Computed values

HSE06 ΔSCF on r2SCAN geometries gives an In atom (with a share of the trapped electrons; neighbours O at 2.10, 2.12, 2.18 and 2.34 Å; nearest metal In at 2.93 Å; 1.58 Å from the defect) at an O vacancy holding one H (charge -1; as H on metal; the missing O was bonded to 2 In, 1 Ga and 1 Zn; nearest metals In at 1.6 Å, In at 2.0 Å, Zn at 2.2 Å, Ga at 3.3 Å and Ga at 3.4 Å) in a-InGaZnO4 (remark: not checked against measurements; a learned potential made the glass; metals trap two of the electrons, and in HSE06 such forms are almost never as stable as charge +1; without the cell's charged background, about 0.2 eV higher per unit of positive charge) a core-level In 3d binding-energy shift (relative to its element's mean in the defect-free film) of -0.50 eV.